First-principles data

Compound & System & Functional & Remark & Result \\
\hline
isolated Al⁰–Zr⁰ atom pair & lowest state found, head-on (180° c.m. scattering), c.m. energies & scalar-relativistic ωB97M-V & not checked against measurements & turning-point distance for a collision energy of 1 eV 1.977 angstrom; turning-point distance for a collision energy of 3 eV 1.818 angstrom; turning-point distance for a collision energy of 10 eV 1.566 angstrom; turning-point distance for a collision energy of 30 eV 1.306 angstrom; turning-point distance for a collision energy of 100 eV 1.016 angstrom; turning-point distance for a collision energy of 300 eV 0.737 angstrom \\
an isolated pair of neutral Rb and Hf atoms & lowest electronic state found, head-on collision, by centre-of-mass energy & scalar-relativistic PBE0 & not checked against measurements; lacks spin-orbit coupling, which matters here & turning-point distance for a collision energy of 1 eV 2.457 angstrom; turning-point distance for a collision energy of 3 eV 2.148 angstrom; turning-point distance for a collision energy of 10 eV 1.808 angstrom; turning-point distance for a collision energy of 30 eV 1.509 angstrom; turning-point distance for a collision energy of 100 eV 1.192 angstrom \\
isolated B⁰–Ti⁰ atom pair & lowest state found, head-on (180° c.m. scattering), c.m. energies & scalar-relativistic MP2 & not checked against measurements; less sure, as one determinant describes the pair poorly & turning-point distance for a collision energy of 30 eV 0.913 angstrom \\
isolated Cu⁰–In⁰ atom pair & lowest state found, head-on (180° c.m. scattering), c.m. energies & scalar-relativistic ωB97M-V & not checked against measurements & turning-point distance for a collision energy of 1 eV 1.896 angstrom; turning-point distance for a collision energy of 3 eV 1.789 angstrom; turning-point distance for a collision energy of 10 eV 1.593 angstrom; turning-point distance for a collision energy of 30 eV 1.365 angstrom; turning-point distance for a collision energy of 100 eV 1.103 angstrom; turning-point distance for a collision energy of 300 eV 0.861 angstrom \\
isolated Se⁰–Ru⁰ atom pair & lowest state found, head-on (180° c.m. scattering), c.m. energies & scalar-relativistic r²SCAN & not checked against measurements & turning-point distance for a collision energy of 1 eV 1.738 angstrom; turning-point distance for a collision energy of 3 eV 1.678 angstrom; turning-point distance for a collision energy of 10 eV 1.542 angstrom; turning-point distance for a collision energy of 30 eV 1.354 angstrom; turning-point distance for a collision energy of 100 eV 1.113 angstrom; turning-point distance for a collision energy of 300 eV 0.878 angstrom \\
isolated H⁰–C⁰ atom pair & lowest state found, head-on (180° c.m. scattering), c.m. energies & scalar-relativistic CCSD(T) & not checked against measurements & turning-point distance for a collision energy of 1 eV 0.745 angstrom; turning-point distance for a collision energy of 3 eV 0.698 angstrom; turning-point distance for a collision energy of 10 eV 0.594 angstrom; turning-point distance for a collision energy of 30 eV 0.456 angstrom; turning-point distance for a collision energy of 100 eV 0.2848 angstrom; turning-point distance for a collision energy of 300 eV 0.1495 angstrom \\
isolated Kr⁰–Sr⁰ atom pair & lowest state found, head-on (180° c.m. scattering), c.m. energies & scalar-relativistic LDA & not checked against measurements & turning-point distance for a collision energy of 1 eV 2.506 angstrom; turning-point distance for a collision energy of 3 eV 2.197 angstrom; turning-point distance for a collision energy of 10 eV 1.856 angstrom; turning-point distance for a collision energy of 30 eV 1.534 angstrom; turning-point distance for a collision energy of 100 eV 1.181 angstrom; turning-point distance for a collision energy of 300 eV 0.886 angstrom \\
isolated Sb⁰–W⁰ atom pair & lowest state found, head-on (180° c.m. scattering), c.m. energies & scalar-relativistic PBE0 & not checked against measurements & turning-point distance for a collision energy of 300 eV 0.993 angstrom; turning-point distance for a collision energy of 1000 eV 0.744 angstrom; turning-point distance for a collision energy of 3000 eV 0.549 angstrom \\
isolated Ga⁰–Sn⁰ atom pair & lowest state found, head-on (180° c.m. scattering), c.m. energies & scalar-relativistic r²SCAN & not checked against measurements & turning-point distance for a collision energy of 1000 eV 0.639 angstrom; turning-point distance for a collision energy of 3000 eV 0.459 angstrom \\
isolated B⁰–Mo⁰ atom pair & lowest state found, head-on (180° c.m. scattering), c.m. energies & scalar-relativistic Hartree-Fock & not checked against measurements & turning-point distance for a collision energy of 3000 eV 0.2362 angstrom \\
isolated Co⁰–Rh⁰ atom pair & lowest state found, head-on (180° c.m. scattering), c.m. energies & scalar-relativistic ωB97M-V & not checked against measurements & turning-point distance for a collision energy of 1000 eV 0.603 angstrom; turning-point distance for a collision energy of 3000 eV 0.428 angstrom \\
an isolated pair of neutral B and Xe atoms & lowest electronic state found, head-on collision, by centre-of-mass energy & scalar-relativistic ωB97M-V & not checked against measurements & turning-point distance for a collision energy of 1 eV 2.181 angstrom; turning-point distance for a collision energy of 3 eV 1.839 angstrom; turning-point distance for a collision energy of 10 eV 1.498 angstrom; turning-point distance for a collision energy of 30 eV 1.214 angstrom; turning-point distance for a collision energy of 100 eV 0.897 angstrom; turning-point distance for a collision energy of 300 eV 0.639 angstrom \\
isolated Sr⁰–Re⁰ atom pair & lowest state found, head-on (180° c.m. scattering), c.m. energies & scalar-relativistic Hartree-Fock & not checked against measurements; lacks spin-orbit coupling, which matters here & turning-point distance for a collision energy of 3 eV 2.364 angstrom; turning-point distance for a collision energy of 10 eV 1.811 angstrom; turning-point distance for a collision energy of 30 eV 1.496 angstrom; turning-point distance for a collision energy of 100 eV 1.196 angstrom \\
isolated Ti⁰–Ta⁰ atom pair & lowest state found, head-on (180° c.m. scattering), c.m. energies & scalar-relativistic CCSD(T) & not checked against measurements; lacks spin-orbit coupling, which matters here & turning-point distance for a collision energy of 10 eV 1.462 angstrom; turning-point distance for a collision energy of 30 eV 1.285 angstrom \\
isolated Ti⁰–Ge⁰ atom pair & lowest state found, head-on (180° c.m. scattering), c.m. energies & scalar-relativistic MP2 & not checked against measurements; less sure, as one determinant describes the pair poorly & turning-point distance for a collision energy of 30 eV 1.273 angstrom \\
isolated Mn⁰–Hg⁰ atom pair & lowest state found, head-on (180° c.m. scattering), c.m. energies & scalar-relativistic PBE0 & not checked against measurements & turning-point distance for a collision energy of 1 eV 2.314 angstrom; turning-point distance for a collision energy of 3 eV 2.044 angstrom; turning-point distance for a collision energy of 10 eV 1.732 angstrom; turning-point distance for a collision energy of 30 eV 1.444 angstrom; turning-point distance for a collision energy of 100 eV 1.129 angstrom; turning-point distance for a collision energy of 300 eV 0.879 angstrom \\
isolated Fe⁰–Sr⁰ atom pair & lowest state found, head-on (180° c.m. scattering), c.m. energies & scalar-relativistic ωB97M-V & not checked against measurements & turning-point distance for a collision energy of 1000 eV 0.583 angstrom; turning-point distance for a collision energy of 3000 eV 0.4034 angstrom \\
isolated Ni⁰–W⁰ atom pair & lowest state found, head-on (180° c.m. scattering), c.m. energies & scalar-relativistic Hartree-Fock & not checked against measurements & turning-point distance for a collision energy of 300 eV 0.853 angstrom; turning-point distance for a collision energy of 1000 eV 0.646 angstrom; turning-point distance for a collision energy of 3000 eV 0.4713 angstrom \\
isolated Li⁰–N⁰ atom pair & lowest state found, head-on (180° c.m. scattering), c.m. energies & scalar-relativistic r²SCAN & not checked against measurements & turning-point distance for a collision energy of 1000 eV 0.1458 angstrom; turning-point distance for a collision energy of 3000 eV 0.0683 angstrom \\
isolated Mg⁰–Ni⁰ atom pair & lowest state found, head-on (180° c.m. scattering), c.m. energies & scalar-relativistic PBE0 & not checked against measurements & turning-point distance for a collision energy of 1000 eV 0.4341 angstrom; turning-point distance for a collision energy of 3000 eV 0.2874 angstrom \\
isolated O⁰–Lu⁰ atom pair & lowest state found, head-on (180° c.m. scattering), c.m. energies & scalar-relativistic MP2 & not checked against measurements & turning-point distance for a collision energy of 1 eV 1.328 angstrom; turning-point distance for a collision energy of 3 eV 1.293 angstrom; turning-point distance for a collision energy of 10 eV 1.201 angstrom; turning-point distance for a collision energy of 30 eV 1.052 angstrom; turning-point distance for a collision energy of 100 eV 0.853 angstrom; turning-point distance for a collision energy of 300 eV 0.668 angstrom \\
isolated Ca⁰–Y⁰ atom pair & lowest state found, head-on (180° c.m. scattering), c.m. energies & scalar-relativistic MP2 & not checked against measurements & turning-point distance for a collision energy of 10 eV 1.735 angstrom; turning-point distance for a collision energy of 30 eV 1.407 angstrom; turning-point distance for a collision energy of 100 eV 1.081 angstrom; turning-point distance for a collision energy of 300 eV 0.817 angstrom; turning-point distance for a collision energy of 1000 eV 0.560 angstrom \\
isolated V⁰–Ge⁰ atom pair & lowest state found, head-on (180° c.m. scattering), c.m. energies & scalar-relativistic ωB97M-V & not checked against measurements & turning-point distance for a collision energy of 1000 eV 0.532 angstrom; turning-point distance for a collision energy of 3000 eV 0.3739 angstrom \\
isolated Mg⁰–Mo⁰ atom pair & lowest state found, head-on (180° c.m. scattering), c.m. energies & scalar-relativistic CCSD(T) & not checked against measurements & turning-point distance for a collision energy of 1 eV 2.208 angstrom; turning-point distance for a collision energy of 30 eV 1.293 angstrom; turning-point distance for a collision energy of 100 eV 0.993 angstrom; turning-point distance for a collision energy of 1000 eV 0.501 angstrom; turning-point distance for a collision energy of 3000 eV 0.3299 angstrom \\